Simulation summary

HfS<sub>2</sub> (hafnium disulphide) (P-3m1, trigonal) (1T, uniaxial stress, tensile along [10-10], other stress components fully relaxed) was studied in r2SCAN+rVV10, where its gap between the layers (at 12.5% tensile strain) equals 2.992 Å.